Calculated properties

zinc-blende gallium arsenide in F-43m, No. 216, F at the As position (FAs), total spin moment of 0 μB in the +2 charge state and 1 μB in the +1 charge state | DD-r2SCAN (remark: one charge is never the lowest (negative U); such barriers missed their lab check, and real ones can be far lower) | Marcus capture barrier (hole capture at charge +1) 0.04 eV
wurtzite ZnO in P63mc, Ga on Zn's site next to a vacancy of Zn, net spin 2 μB at charge +1 and 1 μB at charge 0 | HISS (remark: such barriers missed their lab check, and real ones can be far lower) | Marcus capture barrier (electron capture at charge +1) 0.55 eV | Marcus capture barrier (hole capture at charge 0) 0.00 eV
alpha-quartz germanium dioxide in P3121, No. 152, N at the O position (NO), total magnetic moment 1 μB for q = +2 and 2 μB for q = +1, metastable configuration at q = +1 | HISS (remark: it has rearranged away from the named sites; the same atoms are lower as another defect; a lower electronic state was found; such barriers missed their lab check, and real ones can be far lower) | Marcus capture barrier (electron capture at charge +2) 0.22 eV | classical capture barrier from the configuration-coordinate curves (hole capture at charge +1) 0.46 eV | Marcus capture barrier (hole capture at charge +1) 0.14 eV
beta-Ga2O3 in C2/m, N on O's site next to a vacancy of O, on the O site with 3 Ga neighbours at a mean 1.91 Å and the O site with 4 Ga neighbours at a mean 2.01 Å, net spin 1 μB at charge 0 and 0 μB at charge -1, in a metastable form at charge -1 | DD-r2SCAN (remark: one charge is never the lowest (negative U); the host also self-traps holes; such barriers missed their lab check, and real ones can be far lower) | Marcus capture barrier (hole capture at charge -1) 1.67 eV
c-boron nitride, B-on-N antisite defect (BN), total spin moment of 2 μB in the 0 charge state and 1 μB in the -1 charge state | HISS (remark: the spin is unsure; such barriers missed their lab check, and real ones can be far lower) | Marcus capture barrier (electron capture at charge 0) 2.39 eV | Marcus capture barrier (hole capture at charge -1) 1.33 eV
silicon-I, C–Zn complex (C_i–Zn_Si), total spin moment of 1 μB in the +1 charge state and 0 μB in the 0 charge state | r²SCAN (remark: it has rearranged away from the named sites; the same atoms are lower as another defect; such barriers missed their lab check, and real ones can be far lower) | Marcus capture barrier (electron capture at charge +1) 0.20 eV | classical capture barrier from the configuration-coordinate curves (hole capture at charge 0) 0.02 eV | Marcus capture barrier (hole capture at charge 0) 0.01 eV
β-silicon nitride in P63/m, No. 176, H–vacancy complex (H_i–v_Si), total spin moment of 1 μB in the 0 charge state and 0 μB in the -1 charge state | DD-r2SCAN (remark: such barriers missed their lab check, and real ones can be far lower) | Marcus capture barrier (hole capture at charge -1) 0.16 eV
wurtzite aluminum nitride, As at the Al position (AsAl), total spin moment of 0 μB in the 0 charge state and 1 μB in the -1 charge state | HSE (remark: one charge is never the lowest (negative U); the carrier changes its orbital on the way; such barriers missed their lab check, and real ones can be far lower) | Marcus capture barrier (electron capture at charge 0) 0.05 eV | Marcus capture barrier (hole capture at charge -1) 1.64 eV
monoclinic zirconia in P21/c, No. 14, Ga at the Zr position (GaZr), total spin moment of 1 μB in the 0 charge state and 0 μB in the -1 charge state | HSE (remark: the same atoms are lower as another defect; from an extrapolated curve; such barriers missed their lab check, and real ones can be far lower) | Marcus capture barrier (electron capture at charge 0) 2.03 eV
zinc-blende ZnSe in F-43m, Cr on Zn's site, net spin 3 μB at charge +1 and 4 μB at charge 0 | DD-r2SCAN (remark: such barriers missed their lab check, and real ones can be far lower) | Marcus capture barrier (electron capture at charge +1) 2.37 eV | Marcus capture barrier (hole capture at charge 0) 0.06 eV
θ-alumina in C2/m, No. 12, missing Al atom (VAl), Al site, CN = 4 (O), d_avg = 1.77 Å, M = 2 μB (q = -1), 1 μB (q = -2), metastable at q = -2 | HISS (remark: such barriers missed their lab check, and real ones can be far lower) | Marcus capture barrier (electron capture at charge -1) 1.53 eV | Marcus capture barrier (hole capture at charge -2) 0.36 eV
IGZO in P2/m, No. 10, vacancy–Hf complex (VGa–HfIn), ordered cation arrangement, In site with 6 O at 2.19 Å on average, magnetization 0 μB in charge state +2, 1 μB in charge state +1, metastable geometry in both charge states +2 and +1 | HSE (remark: the same atoms are lower as another defect; the spin is unsure; may be a broken-symmetry spin state; the carrier's state changes on the way, so the curve is extrapolated; the carrier changes its orbital on the way; such barriers missed their lab check, and real ones can be far lower) | Marcus capture barrier (electron capture at charge +2) 0.43 eV
monoclinic hafnium oxide, Ta–N complex (TaHf–NO), O sublattice position coordinated by 3 Hf atoms, mean separation 2.08 Å, total spin magnetization 0 μB (charge state +2), 1 μB (charge state +1) | HISS (remark: one charge is never the lowest (negative U); a lower electronic state was found; the carrier changes its orbital on the way; one vibration describes it poorly; such barriers missed their lab check, and real ones can be far lower) | Marcus capture barrier (electron capture at charge +2) 0.17 eV
hexagonal gallium nitride, O–Li complex (ON–LiGa), total spin moment of 1 μB in the 0 charge state and 0 μB in the -1 charge state | DD-r2SCAN (remark: from an extrapolated curve; such barriers missed their lab check, and real ones can be far lower) | Marcus capture barrier (electron capture at charge 0) 1.16 eV | classical capture barrier from the configuration-coordinate curves (hole capture at charge -1) 0.05 eV | Marcus capture barrier (hole capture at charge -1) 0.02 eV
quartz (silica) in P3221, No. 154, H–vacancy complex (H_i–v_O), total spin moment of 0 μB in the +1 charge state and 1 μB in the 0 charge state | HISS (remark: one charge is never the lowest (negative U); other motions may carry the capture; one vibration describes it poorly; from an extrapolated curve; such barriers missed their lab check, and real ones can be far lower) | Marcus capture barrier (hole capture at charge 0) 0.39 eV
carbon in Fd-3m, No. 227, substitutional Cl (ClC), total spin moment of 1 μB in the +2 charge state and 2 μB in the +1 charge state | r²SCAN (remark: the spin is unsure; the carrier changes its orbital on the way; other motions may carry the capture; the carrier moves to other atoms on the way, and a lower barrier may exist; such barriers missed their lab check, and real ones can be far lower) | Marcus capture barrier (hole capture at charge +1) 0.02 eV